Crystal & System & Method & Remark & Initial-state term of ΔE$_B$(Al 2p3/2) relative to the substrate line [eV] \\
\hline
AlN(0001), with three F for every four top Al atoms & surface Al atom (bonded to 3 N; 2.0 Å below the adsorbate-free surface's top heavy atom) beside reacted ZnEt2 (split into C2H5Zn (on F) and C2H5 (on Al)), coverage 1.00 per nm² & r2SCAN ΔSCF on r2SCAN+rVV10 geometries & its lab check passed, but had no case like this; the slab has an unscreened polarization field; the slab's own field lowers the top's lines by roughly 0.55 eV against the substrate's; other products may be lower & 0.52 \\